Simulation summary

We ran MACE-MPA-0 (machine-learned potential) on a tin substitutional on bismuth in KLi6BiO6 (No. 166) (sublattice concentration 1/4) and found that its substitution energy is -0.92 eV.
We ran r2SCAN on a neutral indium vacancy in MgLaZnIn2 (No. 119) (simulation box of 25 atoms) and found that its DOS within ~0.4 eV of E_F is 0.442 states/eV per atom.
When the (0001) surface of Hf6In2N (No. 164) (5.1 Å thick layer) is calculated with PET-OMAD-S (machine-learned potential), the γ_surf is 1.71 J m⁻².
When a hafnium substitutional on tantalum (next to 4 Ir and 4 Mo) in Ta4Mo3Ir (No. 47) (12.5% Hf doping) is calculated with HSE06 (remark: doubtful: the average over energy may be far from the value at the Fermi level itself, and can even change the other way), the DOS within ~0.4 eV of E_F is 0.459 states/eV per atom.
When MoSi3C4 (Cm) is calculated with r2SCAN, the volume is 11.0 A^3/atom.
When neutral antisite scandium on the barium sublattice (site 2 of 2) in Ba3ScBi2O9 (No. 164) (simulation box of 30 atoms) is calculated with r2SCAN, the DOS within ~0.4 eV of E_F is 0.055 states/eV per atom.
We ran BLYP on an aluminum substitutional on cobalt in a sheet of CoPtSe4 (sublattice concentration 1/6) and found that its DOS within ~0.4 eV of E_F is 0.809 states/eV per atom.
When Ni3Zn (I4/mmm) is calculated with PBEsol, the DOS within ~0.4 eV of E_F is 1.145 states/eV per atom, the spin polarization near the Fermi level is -31.00 % and the maximum atom-resolved spin moment is 0.361 μ_B.
When TiCuAl5 (R3m) is calculated with MS0, the DOS within ~0.4 eV of E_F is 0.549 states/eV per atom.
When a vanadium substitutional on strontium in tetragonal perovskite SrHfO3 (sublattice concentration 1/8) is calculated with r2SCAN (remark: doubtful: the cell's symmetry or starting geometry may have kept it from a lower structure), the ⟨d_NN⟩ (dopant site, 8-fold coordination) is 2.679 Å.
When W substituting for Ga in GaS (R-3m) (1 in 14) is calculated with LDA, the total magnetization of the cell is 1 μ_B and the maximum atom-resolved spin moment is 0.536 μ_B.
When the (100) surface of PtPb2 (No. 140) (10.5 Å thick layer) is calculated with HSE06, the DOS within ~0.2 eV of E_F is 0.498 states/eV per atom.
When a (101) surface slab of Sr2YCu3O6 (about 11 Å thick, orientation given in the ordered crystal's axes, with silver in place of the outermost copper) is calculated with PBEsol (remark: doubtful), the DOS within ~0.2 eV of E_F is 0.326 states/eV per atom.
We ran rev-vdW-DF2 on TaSn2S3TeSe2 (Cm) and found that its E_f is -0.52 eV atom⁻¹.
We ran PBEsol on an iron substitutional on vanadium in a sheet of VPdTe4 (sublattice concentration 1/6) and found that its DOS within ~0.4 eV of E_F is 0.621 states/eV per atom, its spin polarization near the Fermi level is 3.87 % and its maximum atom-resolved spin moment is 1.099 μ_B.
We ran PBEsol on WSnS3Se (No. 44) and found that its DOS within ~0.4 eV of E_F is 0.394 states/eV per atom, its G_H is 23.66 GPa, its Hill Young's modulus E_H is 57.68 GPa, its polycrystalline Poisson's ratio ν (Hill average) is 0.219, its polycrystalline longitudinal sound velocity is 3.366 km s⁻¹ and its speed of sound (shear waves, polycrystal) is 2.019 km s⁻¹.
We ran HISS on a neutral interstitial nitrogen atom in Au12CuIn3 (No. 38) (simulation box of 32 atoms) and found that its DOS within ~0.4 eV of E_F is 0.234 states/eV per atom.
When a nickel substitutional on gold (site 1 of 2) in Au3Ag12Cu (No. 123) (sublattice concentration 1/6) is calculated with optPBE-vdW, the DOS within ~0.4 eV of E_F is 0.338 states/eV per atom.
When the (101) surface of V4MoIr5 (No. 123) (10.8 Å thick layer) is calculated with r2SCAN+SOC (remark: doubtful: it includes the strain energy of another functional's geometry), the γ_surf is 2.95 J m⁻².
We ran HSE06 on a 2D form of Ge4SSe2Te (No. 6) (1-layer-thick film) and found that its electron affinity (EA) is 3.12 eV.
We ran PBEsol+DMFT on Cr4AgZnSe8 (No. 216) and found that its maximum long-time d-shell magnetic moment in the paramagnetic phase is 3.230 μ_B and its largest unscreened (instantaneous) d-shell local moment is 3.449 μ_B.
We ran optB88-vdW on MgYRh (No. 62) (remark: doubtful: it includes the strain energy of another functional's geometry) and found that its E_f is -0.59 eV atom⁻¹.
We ran PET-OMAD-S (machine-learned potential) on a neutral lanthanum vacancy in La3ZrSb5 (No. 193) (36-atom supercell, elemental reference states) and found that its E_f is 3.52 eV.
We ran r2SCAN on a neutral interstitial oxygen atom in Hf2Ti4In3 (No. 12) (27-atom supercell, elemental reference states) (remark: doubtful) and found that its E_f is -4.84 eV.
We ran MS-PBEl on a neutral magnesium vacancy in MgAc2O4 (No. 139) (35-atom supercell, elemental reference states) (remark: doubtful: it includes the strain energy of another functional's geometry) and found that its E_f is 7.85 eV.
We ran PBEsol on a cadmium substitutional on copper in Cu2InFeSe4 (No. 121) (sublattice concentration 1/8) and found that its DOS within ~0.4 eV of E_F is 0.483 states/eV per atom, its spin polarization near the Fermi level is -27.06 %, its total magnetization of the cell is 16.27 μ_B and its maximum atom-resolved spin moment is 3.155 μ_B.
When the (10-11) surface of GdGa2 (No. 191) (10.8 Å thick layer) is calculated with HSE06, the work function Φ is 3.96 eV.
When the (100) surface of MgLaCuGa2 (I-4m2) (4.3 Å film) is calculated with r2SCAN, the work function Φ is 3.22 eV.
When the (11-20) surface of Pb2SnSSe2 (P-3m1) (8.5 Å film) is calculated with PBEsol, the ionization potential is 4.39 eV.
When a neutral Sn vacancy (site 1 of 2) in PbSn4Te5 (C2/m) (30-atom cell) is calculated with HSE06, the calculated maximum gap around the Fermi energy is 0.597 eV and the calculated energy separation between the highest filled and lowest empty states is 0.000 eV.
When Li2PbGeCl6 (No. 146) is calculated with vdW-DF3-opt2, the m_e* is 1.15 m₀.
We ran r2SCAN+D3(BJ) on Si substituting for N in pyrite-type GeN2 (Pa-3) (1 in 16) (remark: doubtful: it includes the strain energy of another functional's geometry) and found that its substitution energy is 4.51 eV.